First-principles data

DFT (r2SCAN) run on Ag2P3 (C2/m) finished: magnetization M = 0.00 μ_B/atom
DFT (r2SCAN) run on CoSrOS (P63mc) finished: E(trial's own order) − E(lowest order found, collinear or not) = 2.1 meV per magnetic atom, frozen-geometry noncollinear (NCL) energy gain = 0.0 meV per magnetic atom, stabilisation energy of non-collinear magnetic order with respect to the lowest-energy collinear order = 0.0 meV per magnetic atom, E(lowest coplanar or collinear) − E(noncoplanar) = 0.0 meV per magnetic atom, EFM − E_min (minimum over collinear and non-collinear orders) = 20 meV per magnetic atom, net magnetization μ₀M with unconstrained spin directions = 0.00 T